1. zincblende AlP(110) surface, 9.7 Å film: RPBE+D3 CBM depth below vacuum 4.6 eV
2. TlSe-type InTlTe2: HSE06@PBE computed bandgap energy 1.0 eV [experiment: band gap = 0.86 eV (indirect)]
3. PtZrS2Se2 [Pm], atomically thin sheet, 1 layer: LDA computed bandgap energy 0.6 eV
4. GaPO4(100) surface [I-4], 7.4 Å film: PBE (remark: doubtful: it includes the strain energy of another functional's geometry) surface energy γ 0.8 J/m^2
5. rutile IrO2, neutral native oxygen interstitial, 24-atom cell: PBEsol average DOS within approximately ±0.4 eV of the Fermi level 0.461 states/eV per atom
6. S [P4/mmm]: r2SCAN+rVV10 computed bandgap energy 0.0 eV [experiment: S (Fddd): band gap = 2.6 eV (300 K)]
7. AgCuCl2 [P3m1], (11-20) surface, 7.9 Å film: PBE surface energy γ 0.0 J/m^2
8. NiCoSi4 [P4/mmm]: PBEsol average volume per atom 13 Å³ per atom